Calculated properties

crystal	space group	functional	number of 5d electrons per lutetium atom in filled states	occupied Lu 5d band center relative to the valence band maximum [eV]	number of 4f electrons per lutetium atom in filled states	occupied Lu 4f band center relative to the valence band maximum [eV]	number of 4s electrons per germanium atom in filled states	occupied Ge 4s band center relative to the valence band maximum [eV]
Lu6Ge4O17	No. 13	r2SCAN	1.1	-2.73	14	-1.69	0.5	-6.99